DFT results

| Compound | System | Method | Shortest Zr-N distance (center to ligand) [Å] | Longest Zr-N distance (center to ligand) [Å] | Zr-O distance [Å] | N-Zr-N angle [degrees] | Smallest N-Zr-O angle [degrees] | Largest N-Zr-O angle [degrees] |
|---|---|---|---|---|---|---|---|---|
| gaseous Zr(NMe2)2(OH)⁺ | singlet, cation of: bis(dimethylamido)(hydroxo)zirconium | ωB97X-D3(BJ) | 1.959 | 1.980 | 1.900 | 113 | 111 | 116 |